First-principles data

When N on O's site next to Ti on Hf's site in monoclinic HfO2 in P21/c (charge 0, spin 1/2, on the O site with 3 Hf at a mean 2.08 Å, about C1 symmetry, nucleus: Hf with 6 O at 2.02 to 2.27 Å and 1 N at 2.22 Å, 2.22 Å from the atom with the most spin) is calculated with DFT-HSE06 (remark: hardly checked against measurements for such a metal; this charge is never the stable one; the isotropic part lacks core polarization), the hafnium-177 hyperfine interaction tensor eigenvalue closest to zero is -15.4 MHz, the intermediate-magnitude principal value of the ¹⁷⁷Hf hyperfine tensor is -15.9 MHz and the largest-magnitude principal value of the ¹⁷⁷Hf hyperfine tensor is -17.3 MHz.